Calculations on NiRuPt$_{2}$ (space group Pmmm) with r2SCAN (remark: metallic, and in good metals electrons carry most of the heat) yield a Pugh's ratio B/G of 2.11, a longitudinal sound velocity v$_{L}$ of 4.88 km/s, a shear wave velocity of 2.63 km/s, a Debye sound velocity v$_{D}$ of 2.93 km/s, a Debye temperature (Θ$_{D}$) of 364 K and a minimum lattice thermal conductivity of 0.98 W m⁻¹ K⁻¹.

With r2SCAN, we obtain for LaFe$_{2}$Ga$_{8}$ (space group Pbam) (remark: metallic, and in good metals electrons carry most of the heat) a Pugh's ratio B/G of 1.45, a longitudinal sound velocity v$_{L}$ of 4.80 km/s, a shear wave velocity of 2.88 km/s, a Debye sound velocity v$_{D}$ of 3.18 km/s, a Debye temperature (Θ$_{D}$) of 371 K and a minimum lattice thermal conductivity of 0.90 W m⁻¹ K⁻¹.

Calculations on Mg$_{2}$Pt$_{2}$Ga$_{3}$ (space group C2/m) with r2SCAN (remark: metallic, and in good metals electrons carry most of the heat) yield a Pugh's ratio B/G of 2.16, a longitudinal sound velocity v$_{L}$ of 4.41 km/s, a shear wave velocity of 2.36 km/s, a Debye sound velocity v$_{D}$ of 2.63 km/s, a Debye temperature (Θ$_{D}$) of 305 K and a minimum lattice thermal conductivity of 0.77 W m⁻¹ K⁻¹.

Calculations on Mn24Co5 (space group P1) with r2SCAN (remark: metallic, and in good metals electrons carry most of the heat) yield a Pugh's ratio B/G of 1.48, a longitudinal sound velocity v$_{L}$ of 4.79 km/s, a shear wave velocity of 2.86 km/s, a Debye sound velocity v$_{D}$ of 3.16 km/s, a Debye temperature (Θ$_{D}$) of 397 K and a minimum lattice thermal conductivity of 1.0 W m⁻¹ K⁻¹.